Computed values

Task: estimate the GGA-PBEsol result for rhombohedral Ba2OS (R-3m) ((0001) in-plane biaxial strain of +2%).
Answer: elastic strain energy 5.641 meV per atom and mean in-plane stress (negative in compression) 1.825 GPa

Q: What does PET-OMAD-S (machine-learned potential) give for orthorhombic zirconium diarsenide (Pnma) ((100) in-plane biaxial strain of +4.5%)?
A: The elastic strain energy is 47.68 meV per atom and the mean in-plane stress (negative in compression) is 8.458 GPa.

Q: What does EDIP (force field) give for 21R-carborundum (ε_[1-100] = -3%, uniaxial)?
A: The elastic strain energy is 11.54 meV per atom and the uniaxial stress (tension positive) is -11.84 GPa.

Q: What does PET-MAD-S 1.6 (machine-learned potential) give for tetragonal HfTeF2 (P4/mmm) ((001) in-plane biaxial strain of +2%)?
A: The elastic strain energy is 13.02 meV per atom and the mean in-plane stress (negative in compression) is 4.132 GPa.

Q: What does GGA-PBE give for monoclinic TaNbO5 (Pm) (-2.25% [100] uniaxial strain, lateral dimensions fixed)?
A: The elastic strain energy is 8.158 meV per atom and the uniaxial stress (tension positive) is -7.965 GPa.

Q: What does GGA-PBEsol give for trigonal ordered ZnS0.5Se0.5 (P3m1) (ε_[0001] = -1.5%, uniaxial)?
A: The elastic strain energy is 1.766 meV per atom and the uniaxial stress (tension positive) is -1.726 GPa.

Task: estimate the PET-MAD-S 1.6 (machine-learned potential) result for Al2PAs (R3m) (-1% biaxial strain in the (0001) plane).
Answer: elastic strain energy 2.326 meV per atom and mean in-plane stress (negative in compression) -1.734 GPa

Q: What does vdW-DF-C09 give for orthorhombic calcium dihydride (+4.5% shear deformation between [001] and [100])?
A: The elastic strain energy is 2.871 meV per atom and the τ_shear is 1.778 GPa.

Q: What does EAM (force field) give for orthorhombic TiW (Cmmm) ((010) in-plane biaxial strain of -0.8%)?
A: The elastic strain energy is 2.538 meV per atom and the mean in-plane stress (negative in compression) is -3.067 GPa.

Q: What does PET-MAD-S 1.6+D3(BJ) (machine-learned potential) give for GeC7 (P-43m) (+1% biaxial strain in the (001) plane)?
A: The elastic strain energy is 3.519 meV per atom and the mean in-plane stress (negative in compression) is 7.851 GPa.

Task: estimate the PET-OMAD-S (machine-learned potential) result for rhombohedral Hf2Ti2C3N (R-3m) (+3% [0001] uniaxial strain, lateral dimensions fixed).
Answer: elastic strain energy 13.29 meV per atom and uniaxial stress (tension positive) 12.74 GPa

Task: estimate the PET-OMat-S (machine-learned potential) result for La2FeNiGa4 (Amm2) (+2.4% biaxial strain in the (001) plane).
Answer: elastic strain energy 8.712 meV per atom and mean in-plane stress (negative in compression) 2.802 GPa

Task: estimate the MACE-MPA-0 (machine-learned potential) result for glaserite-type K3NaSe2O8 (P-3m1) (ε_[1-100] = -1.5%, uniaxial).
Answer: elastic strain energy 0.522 meV per atom and uniaxial stress (tension positive) -0.660 GPa

Task: estimate the GGA-PBE result for monoclinic InGa3AlN5 (Cm) (+3% [100] uniaxial strain, lateral dimensions fixed).
Answer: elastic strain energy 10.94 meV per atom and uniaxial stress (tension positive) 9.478 GPa

Q: What does PET-MAD-S 1.6 (machine-learned potential) give for orthorhombic ScTiN2 (Pmmn) (ε_[010] = +2%, uniaxial)?
A: The elastic strain energy is 5.337 meV per atom and the uniaxial stress (tension positive) is 8.171 GPa.

Task: estimate the DFT-LDA result for a two-dimensional structure of TiSnSe4 (+2.4% in-plane biaxial strain).
Answer: elastic strain energy 10.99 meV per atom and mean in-plane stress (σ_xx + σ_yy)/2 (negative in compression) 1.808 N/m

Q: What does DFT-LDA give for tetragonal Mg2ZnO3 (I4/mmm) (biaxially strained by +1.5% in the (001) plane, cell otherwise fixed)?
A: The elastic strain energy is 5.085 meV per atom and the mean in-plane stress (negative in compression) is 5.562 GPa.

Task: estimate the GGA-PBEsol result for LiCa3MgB3N6 (R-3m) (+3.6% biaxial strain in the (0001) plane, other dimensions held).
Answer: elastic strain energy 21.40 meV per atom and mean in-plane stress (negative in compression) 7.414 GPa

Task: estimate the PET-OMat-S (machine-learned potential) result for orthorhombic FePtPdNi (Pmmm) (+2% [001] uniaxial strain, lateral dimensions fixed).
Answer: elastic strain energy 4.151 meV per atom and uniaxial stress (tension positive) 4.827 GPa

Q: What does r2SCAN meta-GGA give for a two-dimensional structure of tin(II) oxide (+2.4% in-plane biaxial strain)?
A: The elastic strain energy is 10.62 meV per atom and the mean in-plane stress (σ_xx + σ_yy)/2 (negative in compression) is 1.883 N/m.

Q: What does GGA-PBE give for a two-dimensional structure of carbon (uniaxial ΔL/L_0 = +1% along the in-plane direction orthogonal to a shortest lattice vector) (remark: doubtful: the k-mesh, or the interpolation on it, may be too coarse)?
A: The elastic strain energy is 2.266 meV per atom and the 2D uniaxial stress σ (positive in tension) is 3.078 N/m.

Q: What does SevenNet-l3i5 (machine-learned potential) give for cubic Mg2PtPd (Fm-3m) (+1% [111] uniaxial strain, lateral dimensions fixed)?
A: The elastic strain energy is 0.792 meV per atom and the uniaxial stress (tension positive) is 1.543 GPa.

Task: estimate the PET-OMat-S (machine-learned potential) result for SrCaTiSnO6 (I-4) (-1.5% biaxial strain in the (100) plane, other dimensions held).
Answer: elastic strain energy 7.086 meV per atom and mean in-plane stress (negative in compression) -6.220 GPa

Task: estimate the GGA-PBE result for triclinic Sc8InGaAl2N12 (P-1) (biaxially strained by -4.5% in the (001) plane, cell otherwise fixed).
Answer: elastic strain energy 80.11 meV per atom and mean in-plane stress (negative in compression) -28.65 GPa